Simulation summary

Within r²SCAN, CO2 (P42/mnm) (started as P41212) (remark: doubtful: it includes the strain energy of another functional's geometry) is found to have an energy relative to the P42/mnm structure of 0.06 meV/atom.
Within r²SCAN+rVV10, CSe2 (Pbcn) (remark: doubtful: it includes the strain energy of another functional's geometry) is found to have an energy relative to the P42/mnm structure of -12.36 meV/atom.